formula; symmetry; system; functional; remark; result; experimental value
V7Sn; No. 139; Cr_{V} defect (8-fold site), 1 in every 28 substituted; DFT (r2SCAN); -; "lattice constant a 4.293 Å; c-axis length 12.28 Å; average distance from the impurity site to the 8 nearest atoms 2.512 Å; change in cell volume per atom -0.509 %"; -
zinc-blende CdS; No. 216; W_{Cd} defect, 1 in every 16 substituted; DD-RSH-CAM; doubtful: the run may have ended in a false, metastable or unconverged electronic or spin state; "calculated largest energy gap near the Fermi level 2.087 eV; calculated energy separation between the highest filled and lowest empty states 0.000 eV; cell spin magnetic moment 0.250 μB; highest spin magnetic moment among all atomic sites 0.210 μB"; undoped CdS (sphalerite, F-43m): band gap 2.42 eV (298 K)
TeAsI; C2/m; neutral As vacancy, 36-atom cell; r2SCAN+D3(BJ); doubtful: the moment doesn't fit the electron count, so bands are partly filled on this k-mesh; "calculated largest energy gap near the Fermi level 0.542 eV; calculated energy separation between the highest filled and lowest empty states 0.000 eV"; -
TiMoReS6; No. 8; 2D sheet, 1L; r2SCAN+D3(BJ); -; cleavage energy 0.46 J/m²; -
Ca2Ir3AuGe4; No. 115; V_{Ca} (q = 0) defect, 40-atom supercell; DFT (r2SCAN); -; electronic density of states near the Fermi level (within about 0.4 eV) 0.533 states/eV per atom; -
Mo2GaC MAX phase; -; -; MS-PBEl; -; electronic density of states near the Fermi level (within about 0.4 eV) 0.559 states/eV per atom; -
Sc3SnO; No. 221; C_{O} defect, 1 in every 8 substituted; DFT (r2SCAN); -; electronic density of states near the Fermi level (within about 0.4 eV) 0.873 states/eV per atom; -
TiNb4WC4; No. 2; V_{Nb} (q = 0) defect (site 1 of 2), 30-atom supercell; r2SCAN+SOC; -; electronic density of states near the Fermi level (within about 0.4 eV) 0.392 states/eV per atom; -
MnBiSe2Br; No. 62; (001) face, film 12.7 angstroms in thickness; DFT (PBEsol); not the ground state; surface energy γ 0.38 J/m²; -
Fr2BiF6; No. 164; -; DFT (r2SCAN); doubtful: the average over energy may be far from the value at the Fermi level itself, and can even change the other way; electronic density of states near the Fermi level (within about 0.2 eV) 0.584 states/eV per atom; -
RuCuZn2; No. 123; V_{Ru} (q = 0) defect, 32-atom supercell; rMS-RPBEl; -; electronic density of states near the Fermi level (within about 0.4 eV) 0.378 states/eV per atom; -
Ga4NP2Sb; No. 25; Se_{Sb} defect, 1 in every 4 substituted; PET-MAD-S 1.6 (machine-learned potential); -; energy of substitution -1.09 eV; -
MgCdZn8Te10; P1; neutral Te vacancy (site 7 of 10), 40-atom cell; DFT (r2SCAN); -; "average displacement of first-nearest-neighbor atoms away from the defect site -0.078 Å; maximum host-atom displacement Δr_max 1.055 Å"; -
Y2Cu2Te; No. 187; Mn_{Cu} defect (site 2 of 2), 25% Mn doping; DFT (PBEsol); doubtful; cell spin magnetic moment 2.779 μB; -
V3C; No. 62; -; DFT (r2SCAN); -; "lattice constant a 5.466 Å; b lattice parameter 6.581 Å; c-axis length 4.842 Å; ρ 6.286 g cm⁻³; nearest-neighbor distance averaged over all atoms 2.127 Å; mean V–neighbor distance (2 nearest neighbors) 2.143 Å"; -
Mo2CSi; No. 187; (11-20) face, film 4.4 angstroms in thickness; hybrid DFT (HSE06); -; work function Φ 4.22 eV; -